WSTe (space group Imm2), two-dimensional (2D) nanosheet, layer number N = 1 by rVV10 → average electron effective mass 0.40 m_e
TiPdNiGa (space group F4̄3m) by r2SCAN meta-GGA → computed VBM–CBM gap 0.00 eV
Pd₂Ga₂Al (space group P3̄m1) by DFT (PBEsol) → volume per atom 15.9 Å³/atom
LaFeSi₂ (100) surface (space group Cmcm), d_slab = 4.1 Å by BEEF-vdW → density of states within about 0.2 eV of the Fermi energy 0.879 states/eV per atom
WMoTe4 (space group Cmm2), sheet, 3 layers by r²SCAN+rVV10 → cleaving energy 0.34 J m⁻²
ScCo₄Sb₂ (100) surface (space group P4₂/mnm), d_slab = 7.3 Å by r2SCAN meta-GGA → surface energy γ 1.05 J m⁻²
Zr₂Nb₉ (space group C2/m) by MACE-MPA-0 (machine-learned potential) → volume per atom 19.1 Å³/atom
V₃SnSe₈ (space group P3̄m1) by r²SCAN+D3(BJ) → density of states within about 0.4 eV of the Fermi energy 0.548 states/eV per atom, spin polarization near the Fermi level 72.49 %, largest single-site spin moment (m_max) 1.440 Bohr magnetons
CaAu2 (space group Imma) by HSE06 hybrid DFT → density of states within about 0.4 eV of the Fermi energy 0.276 states/eV per atom
MgGa₂ (110) surface (space group I4/mmm), d_slab = 4.3 Å by HSE06 hybrid DFT (remark: doubtful: it includes the strain energy of another functional's geometry) → surface energy γ 0.60 J m⁻²
AgAu2I4 (space group C2) by r2SCAN meta-GGA → density of states within about 0.4 eV of the Fermi energy 0.666 states/eV per atom
La₃Pd₂Si₂N₃ (space group I4/mmm) by N12 → density of states within about 0.4 eV of the Fermi energy 0.372 states/eV per atom